First-principles data

ordered In₀.₅Al₀.₅P (P4̄m2, #115), erbium at the indium position, Δμi = 0 for all elements, relative to the elemental phases
functional: r2SCAN with HSE06 band edges
remark: the guest's 4f shell is frozen; not checked against measurements
formation energy with Fermi level in mid gap: -1.12 eV
most stable charge with Fermi level in mid gap: 0.00 e

non-crystalline In–Ga–Zn oxide with [In]:[Ga]:[Zn] = 1:3:2, O atom (neighbours Zn at 1.92 Å (which has 4 O), Zn at 2.03 Å (4 O), In at 2.05 Å (4 O)), no defects, quench #7, broadening = 1 eV, energy calibrated to expt. ZnO peak
functional: r2SCAN with a full core hole
remark: not checked against measurements; a learned potential made the glass
peak cross-section of the O K-edge absorption (1st of 3 peaks): 0.96 Mb
peak cross-section of the O K-edge absorption (2nd of 3 peaks): 0.90 Mb
peak cross-section of the O K-edge absorption (3rd of 3 peaks): 0.37 Mb

Ni₂Al₃(101̄1), Al-terminated: cyclo[CCCHCHCH]* → CHCHCHCC*
functional: RPBE//rev-vdW-DF2
activation barrier from the adsorbed reactant: 2.10 eV

α-quartz SiO₂(0001) with a bare, siloxane-reconstructed surface, etch step (*O)3SiF + H2O(g) → (*O)2SiF(OH) + *OH (H2O breaking the Si-O back bond; once the site has reacted with 1 HF), A_cell = 1.44 nm²
functional: r2SCAN+rVV10
change in the cell's outward dipole (at the transition state, from the surface before the step): 0.40 e Å
change in the cell's outward dipole (with the products adsorbed, from the surface before the step): 0.32 e Å

moly disilicide (P6₂22, #180), C40 structure, (112̄1)[11̄00] shear, all other stress components relaxed
functional: DFT-r2SCAN
remark: this method missed its lab check; treated as a metal, though r2SCAN gives it a small gap
ideal shear strength (first peak of the true stress): 24.4 GPa
ratio of the ideal strength to the shear modulus: 0.135

iridium dioxide (P4₂/mnm, #136), titanium diffusion via vacancies, substitutional on the Ir site, paired with V_Ir
functional: RPBE on r2SCAN geometries
remark: the same calculation in r2SCAN missed its lab check; a lower path may be missing
activation energy of diffusion at a fixed vacancy concentration: 4.04 eV

Cu (Fm-3m), cleavage through a sheet of Ni on Cu sites in the (100) plane, 3.92 Ni per nm² or 1 per 4 primitive cells of the plane, neutral cell, cut between atomic planes 1.79 Å apart
functional: RPBE on rescaled r2SCAN geometries
remark: not checked against measurements
relaxed work of separation (both faces together): 2.70 J/m²

baddeleyite (zirconium oxide), tantalum–gallium complex (Ta_{Zr}–Ga_{Zr}), charge 0, atom: Ta with 7 O at 1.94 to 2.28 Å, part of the defect
functional: PBEsol ΔSCF on r2SCAN geometries
remark: such values missed their lab check, which had only other elements; the frozen core may make Ta's shifts 10 to 20% too large
core-level Ta 4f binding-energy shift (relative to Ta on Zr's site at charge +1): -0.36 eV

(Li, Ga)-codoped w-ZnO with Li on 16.7% and Ga on 16.7% of cation sites, zero stress, single Zn₃₂Li₈Ga₈O₄₈ SQS, homogeneous polarization switching via the nonpolar h-BN-like phase
functional: DFT-r2SCAN
remark: not checked against measurements
switching barrier: 82.3 meV per formula unit
energy of the reversed state relative to the start, with the dopants left in place: 2.9 meV per formula unit
spontaneous polarization (half the charge switched along c): 85.7 μC/cm²

binding of neutral C₇H₆O₃ to [WO₂(OH)₂(H₂O)₂] in water yielding [WO(C₇H₄O₃)(OH)₂(H₂O)] and 2 H₂O, ligand, in any protonation state: salicylate
functional: ωB97M-V/SMD//B3LYP-D4 with 12 explicit outer waters plus a DLPNO-CCSD(T) correction found without them
remark: not checked against measurements, and ωB97M-V/SMD's mean absolute error on binding constants is 2.5 log units
log10 of the equilibrium constant at 25 °C: 0.8

bare Ir(111), C atom (in C2H5; bonded to 2 H and C, and to Ir of the surface; one of 2 alike) of reacted GaEt3 (split into C2H5Ga (on Ir) and 2 × C2H5 (on Ir)), coverage 0.98 per nm²
functional: PBEsol ΔSCF on r2SCAN+rVV10 geometries
remark: its lab check passed, but had no case like this; other products may be lower
core-level C 1s binding energy (from the Fermi level, calibrated to one measured line): 283.11 eV

molybdenum (Im3̄m, #229), Sb solute atom at the (110) surface, (5 4 1̄) vicinal without reconstruction, 11.5 Å wide terraces separated by steps running along [11̄1], Sb–Sb spacing 8.1 Å parallel to the steps
functional: r2SCAN+rVV10 on rescaled PBEsol geometries
remark: this method missed its lab check
binding energy to the step (from its best terrace site to its best step site, positive if it gathers at steps): 0.55 eV
change in the step energy per length (on moving the Sb from the terrace to the step): -67 meV/Å
log10 of the ratio of its best step site's occupancy to its best terrace site's (dilute Boltzmann estimate at 25 °C): 9.2
log10 of the ratio of its best step site's occupancy to its best terrace site's (dilute Boltzmann estimate at 200 °C): 5.8
log10 of the ratio of its best step site's occupancy to its best terrace site's (dilute Boltzmann estimate at 400 °C): 4.1

AlSb (F-43m) with 6.25% of the Sb atoms replaced by Si (1.1×10²¹ cm⁻³), non-SOC calculation, ordered array of charge-neutral dopants, undoped r2SCAN+rVV10 cell parameters
functional: DFT-r2SCAN
remark: the same calculation in HSE06 missed its lab check
calculated change in the band gap on doping (between the host-like band edges): -0.044 eV

bilayer of GaSe-type GaInSe2 (Se-Ga-In-Se from the bottom) on ZrSe2 in AbC CbbC stacking, anion positions in capital letters, lowest plane first, strained to remove the lattice mismatch
functional: r2SCAN+rVV10
remark: not checked against measurements
energy relative to AbC AccA stacking: 77.94 meV per unit cell
interlayer spacing between the facing atomic planes: 3.808 Å
electrostatic potential step (vacuum above minus below): -148.4 mV

ordered Ga₀.₂₅Al₀.₇₅P (P4̄3m, #215), copper at the gallium position, chemically ordered alloy
functional: DFT-HSE06
distance from the Cu atom to its nearest neighbour, P (charge -2): 2.32 Å
displacement of the Cu atom from the lattice site (charge -2): 0.01 Å

near-interfacial H_i defect in a heterostructure of HfO₂/SiO₂ on Si₀.₇₅Ge₀.₂₅(001) epitaxially strained to Si, 1.4 Å into amorphous SiO₂ from interface 1, the upper Si₀.₇₅Ge₀.₂₅(001) face against SiO₂, bonded to 2 Si at charge +1 and to 1 Si at charge -1
functional: DFT-r2SCAN
remark: one site in one model; shallow levels aren't counted; its rebonding leaves an atom further out short of a bond; its depth differs with its charge
stable charge with the Fermi level at the VBM of Si0.75Ge0.25: 1 e
stable charge with the Fermi level at the CBM of Si0.75Ge0.25: -1 e

luzonite-type Ga₀.₇₅Al₀.₂₅As, yttrium at the gallium position, chemically ordered alloy
functional: DFT-HSE06
distance from the Y atom to its nearest neighbour, As (charge 0): 2.72 Å
displacement of the Y atom from the lattice site (charge 0): 0.05 Å

CuAu-I ordered InGaAs2 (P-4m2), Te on As's site next to Zn on Ga's site, In and Ga in alternate (001) planes (the real alloy is mostly random), charge 0, atom: Te with 1 Ga at 2.69 Å, 1 Zn at 2.74 Å and 2 In at 2.82 to 2.83 Å, part of the defect
functional: r2SCAN ΔSCF
remark: such values missed their lab check, which had only other elements; one k-point can split like atoms by about 0.3 eV
core-level Te 3d binding-energy shift (relative to Te on As's site at charge +1): -0.39 eV
initial-state part of the Te 3d shift (relative to Te on As's site at charge +1): -0.43 eV
final-state (screening) part of the Te 3d shift (relative to Te on As's site at charge +1): 0.04 eV

tantalum metal (Im3̄m, #229), substitutional Ga on the Ta site at the 1/2⟨111⟩ screw dislocation, 1/2⟨111⟩ dislocation, line along ⟨111⟩, one defect every 8.5 Å along the dislocation
functional: r2SCAN on PBEsol geometries
remark: this method missed its lab check
binding energy to the dislocation (positive if they attract): 0.35 eV

amorphous In-Ga oxide (In:Ga = 2:1), In atom (bonded to 5 O; 3.11 Å from the defect) at interstitial H (charge +1; as a hydroxyl; nearest metals In at 2.5 Å, In at 2.6 Å, In at 2.8 Å, Ga at 2.8 Å and In at 3.1 Å)
functional: HSE06 on r2SCAN geometries
remark: such values missed their lab check, which had only other elements; a learned potential made the glass
quadrupole coupling C_Q of ¹¹⁵In: -341 MHz

protolytic elimination of HCl from MoO₂Cl₂ + PH₃ to form MoO₂(PH₂)Cl in the gas phase
functional: r2SCAN-D4//ωB97X-D3(BJ)
remark: the same calculation in ωB97M-V missed its lab check on activation energies
activation enthalpy at 298 K (from separated reactants, singlet path): 107.6 kJ/mol

intermediate 3 for the water-mediated scission of the Si–O bond in SiF₃–OSiH₃ (model cluster for SiO₂) in aqueous solution, 2 further explicit waters, in pure water, associative path; at this point: adduct
functional: ωB97M-V/SMD//B3LYP-D4
Si-O Wiberg bond order (bond to the leaving group): 0.42
intrinsic atomic orbital charge on the central Si: 2.03 e
intrinsic atomic orbital charge on the leaving O: -0.86 e

non-crystalline In–Ga–Zn oxide with [In]:[Ga]:[Zn] = 1:3:6, O atom (bonded to 2 In and 1 Zn; 3.04 Å from the defect) at an O vacancy with one H 4.0 Å away (charge -1; as H on metal; the missing O was bonded to 2 Ga and 2 Zn; the metals nearest to the vacant site are Ga at 1.3 Å, Zn at 1.8 Å, Zn at 2.0 Å, Zn at 3.1 Å and Ga at 3.6 Å)
functional: HSE06 on r2SCAN geometries
remark: such values missed their lab check; a learned potential made the glass; metals trap two of the electrons, and in HSE06 such forms are almost never as stable as charge +1; includes a lasting rearrangement of the glass
quadrupole coupling C_Q of ¹⁷O: -4.50 MHz

non-crystalline In–Ga–Zn oxide with [In]:[Ga]:[Zn] = 4:1:1, In atom (neighbours O at 2.10, 2.12, 2.15 and 2.23 Å; H at 1.84 Å; nearest metal In at 3.17 Å; 1.84 Å from the defect) at an O vacancy holding two H (charge 0; as two H on metals; the missing O was bonded to 3 In and 1 Zn; nearest metals In at 2.2 Å, Zn at 2.2 Å, In at 2.3 Å, In at 2.5 Å and Ga at 3.2 Å)
functional: LAK on r2SCAN geometries
remark: such values missed their lab check, which had only other elements; a learned potential made the glass
quadrupole coupling C_Q of ¹¹⁵In: 304 MHz
field-gradient asymmetry η: 0.73